Computed values

With r2SCAN+rVV10, we obtain for SnAuLaS (R-3m) an optical absorption per unit volume of a small spherical particle in water between 400 and 700 nm of 17 μm²/μm³ and an optical absorption per unit volume of a small spherical particle in water between 700 and 1350 nm of 7.6 μm²/μm³.

Calculations on Zr2KTe6 (Amm2) with r2SCAN+rVV10 yield an optical absorption per unit volume of a small spherical particle in water between 400 and 700 nm of 10 μm²/μm³ and an optical absorption per unit volume of a small spherical particle in water between 700 and 1350 nm of 5.8 μm²/μm³.

Calculations on Sn4InNi2Y4 (C2/m) with DFT (r2SCAN) yield an optical absorption per unit volume of a small spherical particle in water between 400 and 700 nm of 14 μm²/μm³ and an optical absorption per unit volume of a small spherical particle in water between 700 and 1350 nm of 5.1 μm²/μm³.

Calculations on YNi2Sn (Pmma) with DFT (r2SCAN) yield an optical absorption per unit volume of a small spherical particle in water between 400 and 700 nm of 20 μm²/μm³ and an optical absorption per unit volume of a small spherical particle in water between 700 and 1350 nm of 5.3 μm²/μm³.